Simulation summary

Calculations on CH<sub>3</sub>C(C)CC(CH<sub>3</sub>)CO* dissociation into CH<sub>3</sub>C(C)CCCH<sub>3</sub>* and CO* on Ru(10-11) with r2SCAN+rVV10//rev-vdW-DF2 (remark: the same calculation in rev-vdW-DF2 missed its lab check) yield an activation barrier from the adsorbed reactant of 1.15 eV. With RPBE//rev-vdW-DF2, we obtain for the elementary step H<sub>2</sub>O* + * → OH* + H* on Mo(110) an activation barrier from the adsorbed reactant of 0.54 eV and an energy of the transition state relative to the gas-phase reactant of 0.25 eV.